Computed values

half-Heusler TaFeSb (space group F-43m, #216); PET-OMat-S+D3(BJ) (machine-learned potential); volume per atom 17.1 Å^3/atom
B1 lutetium monosulfide; PBE; B_0 105 GPa
TaNbP2 (space group Pc); r2SCAN (remark: doubtful: it includes the strain energy of another functional's geometry); mixing energy relative to NbP and TaP in the I41md structure -1.428 meV/atom
ordered Ga0.5Al0.5N (space group P3m1, #156), +2.4% (0001) biaxial strain, out-of-plane dimension fixed; HSE06@PBE; calculated bandgap energy 3.77 eV
TiTaZrAl5 (space group P4/mmm, #123); LDA+SOC; average DOS within approximately ±0.2 eV of the Fermi level 0.407 states/eV per atom
ordered GaSb0.5P0.5 (space group P-4m2, #115); LDA; mixing energy relative to GaSb and GaP in the F-43m structure 70.66 meV/atom
MoSiC2 (space group R3m, #160); PBEsol; B_0 224 GPa
RuC2 (space group Pmmn, #59); PBEsol; mass per unit volume 7.489 g/cm3; average nearest-neighbor distance 1.686 Å; a-axis length 2.542 Å; unit-cell edge length b 4.321 Å; unit-cell parameter c 5.050 Å; mean C-site bond distance (CN = 3) 1.475 Å